Bi substituting for Zr in Hf3Zr2CN4 in I4/mmm (1 in 10) was studied in PBEsol (remark: doubtful), where its density of states within about 0.4 eV of the Fermi level equals 0.260 states/eV per atom.
Al4 Ga1 In1 P6 in No. 156 was studied in r2SCAN+D4, where its computed widest gap near the Fermi level equals 1.435 eV and its computed gap between filled and empty levels equals 1.435 eV.
the Al2 Ge1 Mg1 N4 (100) surface in No. 121 (11.3 Å film) was studied in PBEsol, where its electron affinity equals 5.93 eV.
Cd3 Hg2 Se1 Te4 in No. 44 was studied in Stillinger-Weber (force field) (remark: without LO-TO splitting), where its highest zone-center phonon equals 225 cm-1.